Simulation summary

Compound  Space group  System  Functional  Remark  Result
MoF6 + H2O2 → Mo(OOH)F5 + HF protolysis transition state in the gas phase  -  singlet path  ωB97X-D3(BJ)  -  magnitude of ν_imag 402 cm^-1; Hirshfeld fragment charge (first reactant) -0.06 e
added aluminum atom in amorphous SiO2 with OH/Si = 1/6  -  Fermi level at mid-gap  HSE06 on r2SCAN geometries  not checked against measurements; the glass is a bond-switching model  most stable charge state 1 e
reaction Ir(EtCp)(cod)* → Ir(cyclo[C(CHCH3)CHCHCHCH])(cod)* + H* on Ir(111) precovered with 1.2 (EtCp) per nm²  -  1.61 nm² cell, cod: 1,5-cyclooctadiene  harmonic transition-state theory on optB88-vdW//rev-vdW-DF2  the same calculation in rev-vdW-DF2 missed its lab check on clean surfaces' barriers; the barrier may be too high, as the path starts above the reactants' lowest state; may be too fast, as any rise to the separated fragments isn't counted  log10 k_fwd (s⁻¹) at 200 °C 1.7; log10 k_fwd (s⁻¹) at 300 °C 3.5; log10 k_fwd (s⁻¹) at 400 °C 4.8
a-InGaZnO4 obtained at a quenching rate of 3 K ps⁻¹  -  O atom (neighbours Ga at 1.82 Å (which has 4 O), Ga at 1.88 Å (4 O), In at 2.22 Å (6 O); 1.54 Å from the defect) at an O vacancy holding one H (charge +1; as H on metal; the missing O was bonded to 2 Ga and 1 Zn; nearest metals Ga at 1.8 Å, Ga at 2.0 Å, Zn at 2.7 Å, Zn at 2.9 Å and Zn at 3.2 Å)  r²SCAN  not checked against measurements; a learned potential made the glass; without the cell's charged background, about 0.2 eV higher per unit of positive charge; with the core hole its sign may differ  initial-state ΔBE(O 1s) vs. the O mean in the defect-free film 0.51 eV; initial-state oxygen 1s core-electron binding energy minus that of the same atom without the defect 1.23 eV
gaseous VF4  -  name: vanadium tetrafluoride  binary-encounter-Bethe (BEB) theory on Hartree-Fock orbitals with an ωB97M-V threshold  not checked against measurements; its ionization threshold is unsure; Hartree-Fock's electronic state may differ from DFT's; a structure keeps a stray imaginary mode  total electron ionization cross section at 100 eV 6.18 Å²; total electron ionization cross section at 200 eV 5.99 Å²; total electron ionization cross section at 500 eV 4.13 Å²; total electron ionization cross section at 1000 eV 2.68 Å²
a-Si3N4  -  one Kr atom, at one cell's lowest site, centred 2.68 Å from the nearest atom of the undisturbed glass, closest contact Kr to Si 2.77 Å  PBE0-D3(BJ) on r2SCAN+rVV10 geometries  not checked against measurements; a learned potential made the glass  energy of solution from the gas phase (negative if energetically favourable) 1.40 eV
reactant adduct in the vapor-phase ligand-exchange step RuOF4 + AlCl3 → RuOClF3 + AlCl2F  -  singlet  ωB97M-V//ωB97X-D3(BJ)  not checked against measurements  ΔH(298 K) relative to separated reactants -71.7 kJ mol⁻¹
bare Mo(110) slab  -  MoCl5 adsorbed on a full inhibitor layer of butylphosphonic acid (bound by BuPO3H2 → PC4H10O3* + ½ H2; 5.9 per nm²), 1.54 nm² cell, gas at 10 Pa  transition-state theory on optB88-vdW//r2SCAN+rVV10  not checked against measurements; each molecule is taken to wait as the bound ion; the adsorbed precursor is ionized, so this holds only at about one per cell; with estimated vibrations  log10 of the equilibrium site occupancy (fraction of sites) by the intact molecule at 400 °C, neglecting reactions -2.4
Σ67 (337)[1-10] symmetric tilt grain boundary in rock-salt HfN  -  -  r²SCAN  not checked against measurements; may depend on the cell's size  GBE (grain boundary energy) 1.887 J/m2; GB excess volume per unit area 0.89 angstrom
tetragonal PbTiO3  #99  Sb_Ti, with the pure elements as reservoirs  rev-vdW-DF2 with HSE06 band edges  not checked against measurements  formation energy with the Fermi level at midgap 6.04 eV; ground-state defect charge for EF − EV = Eg/2 1 e
bare W(110) slab  -  MoOCl4 adsorbed on a full inhibitor layer of aniline (bound by aniline → C6H6N* + ½ H2; 2.0 per nm²), 1.48 nm² cell  r2SCAN+rVV10  -  shortest O–W distance between the molecule and the surface (O in the molecule, W in the surface) 2.06 angstrom; shortest Mo–W distance between the molecule and the surface (Mo in the molecule, W in the surface) 2.69 angstrom; height of the precursor's Mo relative to the undisturbed layer's topmost non-H atom -0.4 angstrom; net Bader charge of the adsorbed molecule -2.65 e
bixbyite In2O3  #206  substitutional vanadium on the In site, on the In site with 6 O neighbours at a mean 2.19 Å, net spin 1 μB at charge +1 and 2 μB at charge 0  r²SCAN  one charge would lose its carrier to a band; such energies were too low in their lab check  vertical photoionization energy for electron emission from charge state 0 0.63 eV